Calculations on Nb adatom on free-standing graphene with a tetravacancy (one C and its three nearest neighbours removed) (at the relaxed adatom position) with r2SCAN+rVV10 (remark: the spin state depends on the k-mesh) yield a Hirshfeld magnetic moment of Nb of 1.28 μ_B and a total magnetic moment of 0 μ_B.